TbCu2Ge2 (I4/mmm) / r2SCAN / compression modulus 112 GPa
cubic AlN8Ta7 (Fm-3m) / r2SCAN / compression modulus 338 GPa